DFT results

| formula | system | method | remark | energy relative to the bulk cubic (fluorite, Fm-3m) phase and free H2O at 0 K [meV per cation] |
|---|---|---|---|---|
| freestanding (110) film of cubic-phase CeO2 (fluorite, space group Fm-3m) with a thickness of 8 cation layers | 4 H2O adsorbed on each surface per 42 Å² cell | LDA on r2SCAN+rVV10 geometries | not checked against measurements | -181.9 |